DFT results

crystal	system	functional	remark	result
MoOF adsorbed on Mo(110) precovered with 8.9 C per nm²	1.12 nm² cell	rev-vdW-DF2	the surface itself rearranges; the layer rearranges into a higher form than its reference, and a lower one may exist; an adsorbed state may be short-lived; the layer has a lower arrangement that the search missed; may include a further rebuilding of the surface	shortest bond from adsorbate Mo to surface Mo 2.65 Å; shortest bond from adsorbate F to surface Mo 2.17 Å; shortest bond from adsorbate O to surface Mo 2.02 Å; Mo-F bond length within the adsorbate 2.49 Å; Mo-O bond length within the adsorbate 2.37 Å
MoO(NH)Cl4 adsorbed on the Mo/N-terminated (001) surface of β-Mo2N	-	rev-vdW-DF2	-	shortest bond from adsorbate Mo to surface Mo 2.73 Å; shortest bond from adsorbate Cl to surface Mo 2.44 Å; shortest bond from adsorbate N to surface Mo 1.99 Å; shortest bond from adsorbate O to surface Mo 2.05 Å; longest Mo-Cl bond length within the adsorbate 2.70 Å; Mo-N bond length within the adsorbate 1.89 Å